DFT results

SnGeS2 (P4mm, no. 99); LDA (remark: doubtful: the gap is so narrow that the bands may be inverted); me*: 0.33 m0
pyrochlore La2Ti2O7; PBEsol; me*: 0.89 m0